Computed values

compound, space group, theory, N(EF) [per eV per atom]
Ru2TaSc, #225, r²SCAN, 0.099
Zn6Ag6Y, #71, r²SCAN, 0.35
BaNiRhSb2, I-4m2, r²SCAN, 0.75
Zn4Cu15Mg, #123, r²SCAN, 0.27
Au4CuNi, #12, r²SCAN, 0.36
Fe4Ta4Si7, #139, r²SCAN, 0.45
Pt9V2Nb, #123, r²SCAN, 0.54
SrAuSn4, Cmcm, r²SCAN, 0.41
GaAuZr6, #200, r²SCAN, 0.93
AuHf2N, #63, r²SCAN, 0.25
GaZnLa, #194, r²SCAN, 0.39
Al5NiCo4, #123, r²SCAN, 0.30
IrCo2La8, #12, r²SCAN, 0.94
AuHf2Sb3, #115, r²SCAN, 0.47
AlNiLa, #14, r²SCAN, 0.38
Heusler InAg2Sm, -, r²SCAN, 0.32
HgPuS2O8, #12, r²SCAN+rVV10, 0.15
RuSc6P2, #189, r²SCAN, 0.73
BaCo2Ga3Al6, P6/mmm, r²SCAN, 0.14
Ni2LaAs2, #139, r²SCAN, 0.48
Pt3RhMg4, #139, r²SCAN, 0.18
Sc2YAs, #63, r²SCAN, 0.76
AlCu2Se2S, #9, r²SCAN, 0.53
Sn2In3PdSr3, #189, r²SCAN, 0.39
YCo2SiC, Cmcm, r²SCAN, 0.33
AuZn3, P63/mmc, r²SCAN, 0.20
Ta2Fe3Pt, P63/mmc, r²SCAN, 0.97
AuIrTa2, #123, r²SCAN, 0.71
Au4Ag3Pd2, #12, r²SCAN, 0.26
Zr2Sc3Si3, #193, r²SCAN, 0.84
YbSnTeO6, P312, r²SCAN, 0.45
La6Rh2N, P21/c, r²SCAN, 0.88